compound & space group & system & theory & result \\
\hline
Pt2Ag & P-3m1 & - & HSE06 & calculated band gap 0.00 eV \\
Cu2ZnAlTe4 & I-42m & S substituting for Te, 1 in 16 & HSE06 & density of states within about 0.4 eV of the Fermi level 0.367 states/eV per atom \\